crystal & system & theory & remark & ¹¹⁵In isotropic hyperfine coupling constant [MHz] & ¹¹⁵In A-tensor principal value (smallest by absolute value) [MHz] & principal ¹¹⁵In hyperfine coupling constant of intermediate magnitude [MHz] & ¹¹⁵In HFCC (largest-magnitude principal component) [MHz] \\
\hline
low-density a-InGaZnO₄ (ρ = 5.53 g/cm³) & In atom (neighbours O at 2.07, 2.09, 2.13, 2.14 and 2.24 Å; nearest metal In at 3.01 Å; 5.65 Å from the defect) at an O vacancy (charge +1; the missing O was bonded to 3 In; nearest metals In at 1.9 Å, In at 2.0 Å, In at 2.6 Å, Ga at 2.9 Å and In at 3.1 Å) & LAK on r2SCAN geometries & not checked against measurements; a learned potential made the glass; the isotropic part lacks core polarization; this form is never the stable one in HSE06 & 21.1 & 19.8 & 20.2 & 23.3 \\